crystal	symmetry	functional	electron effective mass mn* (density of states) [mₑ]	300 K effective density of conduction-band states NC [cm⁻³]	CB1–CB2 separation [eV]	hole eff. mass [mₑ]	hole DOS effective mass [mₑ]	effective valence band density of states (300 K) [cm⁻³]
Rb4LiI5 (rubidium lithium iodide)	R-3m	r2SCAN+rVV10	0.33	4.8e+18	0.46	9.5	9.3	7.2e+20